{"compound": "Cl elimination from adsorbed SiCl4 to adsorbed SiCl3 on Si-terminated ZrSi2(021) (lattice axes c < a < b)", "method": "rev-vdW-DF2", "remark": "DFT didn't follow the whole path", "length of the breaking Si-Cl bond in the transition state [Å]": 2.12, "ν‡ (magnitude of the imaginary frequency, fixed slab) [cm-1]": 101, "total net Bader charge of the adsorbed species in the TS geometry [e]": -0.23, "ΔE_ZPE‡ for the forward reaction [eV]": -0.02}
{"compound": "surface reaction Si2Cl6* → SiCl2SiCl3* + Cl* over CoSi(100) (Co/Si termination) at an iPr-amd coverage of 1.3 per nm²", "system": "1.56 nm² cell, iPr-amd: N,N'-diisopropylacetamidinate", "method": "rev-vdW-DF2", "length of the breaking Si-Cl bond in the transition state [Å]": 2.72, "ν‡ (magnitude of the imaginary frequency, fixed slab) [cm-1]": 48, "total net Bader charge of the adsorbed species in the TS geometry [e]": -0.87, "ΔE_ZPE‡ for the forward reaction [eV]": -0.01}
{"compound": "dissociation of adsorbed Si2Cl6 into SiCl2SiCl3* and Cl* on Si-terminated CoSi2(111) bearing 0.7 ⁱPr-DAD per nm²", "system": "1.49 nm² cell, iPr-dad: 1,4-diisopropyl-1,4-diazabutadiene", "method": "rev-vdW-DF2", "length of the breaking Si-Cl bond in the transition state [Å]": 2.16, "ν‡ (magnitude of the imaginary frequency, fixed slab) [cm-1]": 88, "total net Bader charge of the adsorbed species in the TS geometry [e]": -0.45, "ΔE_ZPE‡ for the forward reaction [eV]": -0.02}
{"compound": "reaction SiHCl3* → SiHCl2* + Cl* on Si-terminated IrSi(011) (axes b < a < c) precovered with 7.6 Cl per nm²", "system": "in-plane cell area 1.57 nm²", "method": "rev-vdW-DF2", "remark": "the layer rearranges into a higher form than its reference, and a lower one may exist", "length of the breaking Si-Cl bond in the transition state [Å]": 2.30, "ν‡ (magnitude of the imaginary frequency, fixed slab) [cm-1]": 148, "total net Bader charge of the adsorbed species in the TS geometry [e]": -0.15, "ΔE_ZPE‡ for the forward reaction [eV]": -0.08}